Relaxed structures from a DFT study of Zn at the Σ9 (114)[1-10] symmetric tilt grain boundary in fcc Cu

They can include metastable forms and reference structures, such as a clean host or a free molecule. Learned potentials proposed many of the starting structures, and made any amorphous part.

A slab (Cu215Zn), relaxed in r2SCAN with the first 32 atoms held:
216
Lattice="10.1135 0 0 5.0567 10.727 0 0 0 35.8" pbc="T T F"
Cu 0.633 1.252 16.306
Cu 3.161 1.252 16.306
Cu 5.69 1.252 16.306
Cu 8.218 1.252 16.306
Cu 4.426 5.955 16.878
Cu 6.954 5.955 16.878
Cu 9.482 5.955 16.878
Cu 12.01 5.955 16.878
Cu 6.954 10.02 17.302
Cu 9.482 10.02 17.302
Cu 12.01 10.02 17.302
Cu 14.539 10.02 17.302
Cu 1.897 2.639 17.849
Cu 4.426 2.639 17.849
Cu 6.954 2.639 17.849
Cu 9.482 2.639 17.849
Cu 5.69 8.003 17.95
Cu 8.218 8.003 17.95
Cu 10.746 8.003 17.95
Cu 13.274 8.003 17.95
Cu 3.161 4.656 18.496
Cu 5.69 4.656 18.496
Cu 8.218 4.656 18.496
Cu 10.746 4.656 18.496
Cu 0.633 0.592 18.92
Cu 3.161 0.592 18.92
Cu 5.69 0.592 18.92
Cu 8.218 0.592 18.92
Cu 4.426 6.616 19.492
Cu 6.954 6.616 19.492
Cu 9.482 6.616 19.492
Cu 12.01 6.616 19.492
Cu 5.682 8.277 6.5
Cu 8.21 8.277 6.499
Cu 10.738 8.277 6.5
Cu 13.267 8.277 6.5
Cu 4.418 6.104 6.95
Cu 6.946 6.104 6.949
Cu 9.475 6.104 6.949
Cu 12.003 6.104 6.949
Cu 6.946 10.294 7.475
Cu 9.474 10.294 7.475
Cu 12.002 10.294 7.475
Cu 14.531 10.294 7.475
Cu 3.152 4.06 7.904
Cu 5.681 4.06 7.904
Cu 8.209 4.06 7.903
Cu 10.738 4.06 7.903
Cu 4.417 8.009 8.54
Cu 6.945 8.009 8.54
Cu 9.474 8.009 8.54
Cu 12.002 8.009 8.54
Cu 3.152 1.515 8.579
Cu 5.681 1.515 8.579
Cu 8.209 1.515 8.579
Cu 10.737 1.515 8.579
Cu 4.416 5.663 9.337
Cu 6.944 5.663 9.336
Cu 9.472 5.663 9.337
Cu 12.001 5.663 9.337
Cu 5.683 9.897 9.589
Cu 8.211 9.897 9.589
Cu 10.74 9.897 9.589
Cu 13.268 9.897 9.589
Cu 1.889 3.264 9.946
Cu 4.417 3.264 9.946
Cu 6.946 3.264 9.945
Cu 9.474 3.264 9.945
Cu 5.682 7.437 10.585
Cu 8.21 7.436 10.585
Cu 10.739 7.437 10.585
Cu 13.267 7.437 10.585
Cu 1.893 0.964 10.775
Cu 4.421 0.964 10.775
Cu 6.95 0.964 10.775
Cu 9.478 0.964 10.775
Cu 3.155 5.004 11.399
Cu 5.683 5.005 11.399
Cu 8.211 5.004 11.399
Cu 10.739 5.005 11.399
Cu 4.422 9.294 11.661
Cu 6.951 9.294 11.661
Cu 9.479 9.293 11.661
Cu 12.007 9.293 11.661
Cu 3.16 2.7 12.143
Cu 5.688 2.7 12.143
Cu 8.217 2.7 12.143
Cu 10.745 2.7 12.143
Cu 4.423 6.779 12.631
Cu 6.951 6.779 12.631
Cu 9.479 6.779 12.632
Cu 12.008 6.779 12.631
Cu 0.633 0.368 12.876
Cu 3.162 0.368 12.876
Cu 5.69 0.368 12.876
Cu 8.219 0.368 12.876
Cu 4.425 4.416 13.568
Cu 6.954 4.416 13.568
Cu 9.482 4.416 13.567
Cu 12.01 4.416 13.568
Cu 5.69 8.622 13.688
Cu 8.219 8.622 13.688
Cu 10.747 8.623 13.688
Cu 13.275 8.622 13.688
Cu 1.899 2.12 14.314
Cu 4.427 2.12 14.314
Cu 6.956 2.12 14.314
Cu 9.484 2.12 14.314
Cu 3.162 6.211 14.731
Cu 5.69 6.211 14.731
Cu 8.219 6.211 14.731
Cu 10.747 6.21 14.731
Cu 6.956 10.402 14.882
Cu 9.485 10.402 14.882
Cu 12.013 10.402 14.882
Cu 14.541 10.402 14.882
Cu 4.426 8.118 15.766
Cu 6.954 8.118 15.766
Cu 9.482 8.118 15.766
Cu 12.011 8.118 15.766
Cu 3.16 3.863 15.871
Cu 5.689 3.863 15.872
Cu 8.217 3.863 15.871
Cu 10.745 3.863 15.871
Cu 4.424 9.228 19.927
Cu 6.953 9.228 19.927
Cu 9.481 9.227 19.927
Cu 12.01 9.227 19.927
Cu 3.161 2.755 20.033
Cu 5.69 2.755 20.031
Cu 8.218 2.755 20.033
Cu 10.746 2.756 20.033
Cu 3.164 5.04 20.916
Cu 5.692 5.04 20.917
Cu 8.22 5.04 20.915
Cu 10.749 5.04 20.915
Cu 1.897 0.848 21.068
Cu 4.426 0.848 21.067
Cu 6.955 0.848 21.067
Cu 9.483 0.848 21.068
Cu 5.691 7.485 21.484
Cu 8.22 7.485 21.484
Cu 10.748 7.484 21.484
Cu 13.277 7.484 21.483
Cu 1.897 3.26 22.11
Cu 4.427 3.26 22.108
Cu 6.954 3.26 22.108
Cu 9.483 3.26 22.11
Cu 5.69 9.78 22.231
Cu 8.218 9.781 22.23
Cu 10.746 9.78 22.23
Cu 13.275 9.781 22.23
Cu 4.425 5.733 22.923
Cu 6.955 5.733 22.923
Cu 9.483 5.732 22.922
Cu 12.011 5.732 22.922
Cu 3.159 1.418 23.168
Cu 5.687 1.417 23.166
Cu 8.216 1.418 23.168
Cu 10.744 1.418 23.169
Cu 4.424 8.064 23.654
Cu 6.953 8.065 23.654
Cu 9.481 8.064 23.653
Cu 12.009 8.064 23.654
Cu 3.161 3.931 24.134
Cu 5.687 3.931 24.137
Cu 8.213 3.93 24.134
Cu 10.743 3.931 24.138
Cu 6.947 10.37 24.398
Cu 9.476 10.37 24.398
Cu 12.004 10.37 24.398
Cu 14.532 10.37 24.398
Cu 3.157 6.327 25.026
Cu 5.686 6.326 25.022
Cu 8.215 6.327 25.025
Cu 10.743 6.328 25.025
Cu 1.89 2.076 25.217
Cu 4.418 2.075 25.214
Cu 6.946 2.074 25.214
Cu 9.474 2.075 25.217
Cu 5.681 8.625 25.849
Cu 8.21 8.628 25.849
Cu 10.738 8.631 25.849
Cu 13.267 8.628 25.849
Cu 4.418 4.534 26.21
Cu 6.948 4.534 26.21
Cu 9.476 4.532 26.209
Cu 12.004 4.533 26.209
Cu 0.623 0.294 26.46
Cu 3.151 0.299 26.46
Cu 5.679 0.302 26.461
Cu 8.208 0.299 26.46
Cu 4.419 6.878 27.217
Cu 6.942 6.878 27.218
Cu 9.468 6.889 27.223
Cu 12.008 6.889 27.223
Cu 3.153 2.645 27.261
Cu 5.681 2.647 27.26
Cu 8.208 2.644 27.261
Cu 10.738 2.64 27.262
Cu 6.945 9.42 27.893
Cu 9.473 9.425 27.893
Cu 12.001 9.425 27.893
Cu 14.528 9.42 27.892
Cu 3.161 4.933 28.329
Cu 5.681 4.929 28.325
Cu 8.202 4.931 28.329
Zn 10.738 5.004 28.434
Cu 0.625 0.735 28.848
Cu 3.154 0.74 28.848
Cu 5.682 0.741 28.849
Cu 8.21 0.739 28.848
Cu 1.891 2.906 29.31
Cu 4.419 2.913 29.303
Cu 6.944 2.913 29.303
Cu 9.472 2.906 29.31
